{"compound": "Si2CGe", "space_group": "P6_3mc, No. 186", "system": "B_C center, substituted fraction x = 1/8", "method": "GGA-PBEsol", "density of states N(E) averaged over approximately E_F ± 0.4 eV [states/eV per atom]": 0.162}
{"compound": "Fe3NiP2", "space_group": "Pmn21", "method": "r²SCAN", "density of states N(E) averaged over approximately E_F ± 0.4 eV [states/eV per atom]": 0.445, "spin polarisation in the vicinity of the Fermi level [%]": -27.97, "maximum atom-resolved spin moment [μ_B]": 2.006}